First-principles data

## barium tungsten sulfide BaWS4 (space group I4_1/a)
DFT (PBEsol) results
E_form: -1.03 eV atom⁻¹

## intermetallic TaW2Ti (space group Imm2)
optPBE-vdW results
E_form: -0.07 eV atom⁻¹

## Sn2TiTe6 (space group C2/m)
r2SCAN+rVV10 results
E_form: -0.35 eV atom⁻¹

## Bi3SbSe2Te4 (space group R3m)
DFT-LDA results
remark: doubtful: it includes the strain energy of another functional's geometry
E_form: -0.21 eV atom⁻¹

## wurtzite BeTe
DFT (PBEsol) results
E_form: -0.35 eV atom⁻¹

## tantalum niobium tungsten carbide Ta3NbW2C3 (space group P3m1)
DFT (PBEsol) results
E_form: -0.46 eV atom⁻¹

## AsSe5F (space group P1)
r2SCAN+D3(BJ) results
E_form: -0.37 eV atom⁻¹

## lanthanum nickel gallium carbide La2NiGaC (space group P4/mmm)
r2SCAN+rVV10 results
E_form: -0.39 eV atom⁻¹

## Ca2RuZnO6 (space group I4/m)
optB86b-vdW results
remark: doubtful: it includes the strain energy of another functional's geometry
E_form: -2.06 eV atom⁻¹

## Ba3TiSe5 (space group I4/mcm)
r2SCAN meta-GGA results
E_form: -2.06 eV atom⁻¹

## intermetallic MgLaCu2Al (space group I-4m2)
r2SCAN meta-GGA results
E_form: -0.25 eV atom⁻¹

## zirconium niobium nitride ZrNbN2 (space group P-6)
WC results
remark: doubtful: it includes the strain energy of another functional's geometry
E_form: -1.70 eV atom⁻¹

## Ta5MoCN5 (space group P3m1)
SevenNet-0 (machine-learned potential) results
E_form: -0.75 eV atom⁻¹

## intermetallic Mg3Y6Al2In (space group Immm)
PET-OMat-S (machine-learned potential) results
E_form: -0.32 eV atom⁻¹

## cesium magnesium cadmium arsenide Cs2MgCdAs2 (space group P-4m2)
DFT-LDA results
remark: doubtful: it includes the strain energy of another functional's geometry
E_form: -0.59 eV atom⁻¹

## La3AsO6 (space group R-3)
r2SCAN meta-GGA results
E_form: -2.93 eV atom⁻¹